Calculated properties

According to HSE06 on r2SCAN geometries, N on As's site at the As core of the 90° Shockley partial in GaAs (F-43m) (Burgers vector 1/6⟨112⟩, line along ⟨110⟩, glide plane (111), core structure: glide set, with the double-period reconstruction, one defect per 16.0 Å of line) (remark: not checked against measurements) has a most stable charge state (at the core, Fermi level at mid-gap) of 0.00 e, a most stable charge state (in the bulk, Fermi level at mid-gap) of 0.00 e and a transition level above the bulk valence band (0/-2, at the core) of 0.75 eV.